bare Cu(100), ordered monolayer of the thiol C18H38S (R-SH → RS* + ½ H2, R = octadecyl), 3.94 molecules per nm², 1 per cell by rev-vdW-DF2 (remark: without the metal adatoms that real thiolates bind) → gauche defect count of the molecular tails 0 per cell, avg. no. of bonds to substrate 4 per molecule, bond length ⟨r(S_mol–Cu_surf)⟩ 2.39 angstrom